First-principles data

Calculations on the gas-phase reaction Mo(CO)5(PF3) → Mo(CO)5 + PF3 with ωB97M-V//PBE0-D3(BJ) (remark: this method missed its lab check) yield a reaction Gibbs free energy at 500 K and 1 bar of 68 kJ mol⁻¹ and a reaction Gibbs free energy at 700 K and 1 bar of 32 kJ mol⁻¹.